{"compound": "CGeSi8", "space_group": "R3m, No. 160", "method": "DFT-PBEsol", "atomic volume [A^3/atom]": 18.3}
{"compound": "SSb3Se", "space_group": "Cmcm, No. 63", "method": "rev-vdW-DF2", "atomic volume [A^3/atom]": 26.6}